{"formula": "(1 1 0)-oriented rocksalt MgS surface", "case": "7.3 Å slab", "xc": "DFT-PBEsol", "E_vac − E_VBM [eV]": 5.23}